crystal & system & method & remark & activation energy for defect diffusion (charge +1, 100–400 °C) [eV] & Arrhenius pre-exponential of the diffusivity as log10(D_0 in cm²/s), q = +1, T = 100–400 °C \\
\hline
interstitial H in amorphous In-Mg-O with an In/Mg atomic ratio of 5/1 & model 6 (145 atoms/cell) & HISS + transition-state theory with r²SCAN prefactors & a learned potential made the glass; the activation energy is too high, to judge by measurements on In-Ga-Zn oxides & 1.49 & -1.4 \\
interstitial H in amorphous In2O3 (in cells of 150 atoms) & 150-atom sample no. 3 & HSE06 + transition-state theory with r²SCAN prefactors & a learned potential made the glass; the activation energy is too high, to judge by measurements on In-Ga-Zn oxides & 1.10 & -2.7 \\
interstitial H in amorphous In-Si oxide (In:Si = 14:1) & 152-atom sample no. 4 & HSE06 (relaxed in HSE06) + transition-state theory with r²SCAN prefactors & a learned potential made the glass; the activation energy is too high, to judge by measurements on In-Ga-Zn oxides & 1.02 & -1.5 \\
interstitial H in amorphous In-W-O with an In/W atomic ratio of 5/1 & model 4 (165 atoms/cell) & HSE06 + transition-state theory with r²SCAN prefactors & a learned potential made the glass; the activation energy is too high, to judge by measurements on In-Ga-Zn oxides & 1.30 & -1.6 \\
interstitial H in amorphous In-Si oxide (In:Si = 5:1) & 155-atom sample no. 5 & HISS + transition-state theory with r²SCAN prefactors & a learned potential made the glass; the activation energy is too high, to judge by measurements on In-Ga-Zn oxides & 1.21 & -1.3 \\
H_i in a-In-Ga-Zn-O (In:Ga:Zn = 10:1:1) & model 2 (177 atoms/cell) & HSE06 (relaxed in HSE06) + transition-state theory with r²SCAN prefactors & a learned potential made the glass; the activation energy is too high, to judge by measurements & 1.35 & -1.2 \\
interstitial H in amorphous In-Ti-O with an In/Ti atomic ratio of 5/1 & model 5 (155 atoms/cell) & HSE06 + transition-state theory with r²SCAN prefactors & a learned potential made the glass; the activation energy is too high, to judge by measurements on In-Ga-Zn oxides & 1.28 & -0.8 \\